Cu3GaLa2 [Fmmm] | DFT-PBEsol | DOS near E_F (about ±0.4 eV) 0.826 states/eV per atom
Cd3Se2Te3Zn2(11-20) surface [R3m], film thickness 8.7 Å | DFT-HSE06 | ionization potential 5.94 eV
AlCoTi [I4mm] | rMS-RPBEl | DOS near E_F (about ±0.4 eV) 0.915 states/eV per atom
CdS4Se2Zn5 [Pm], Bi at the Se position (Bi_{Se}) (site 1 of 2), site fraction 1/4 | RS-DDH | computed largest E_g near the Fermi energy 0.443 eV | computed gap between the highest occupied and lowest unoccupied levels 0.000 eV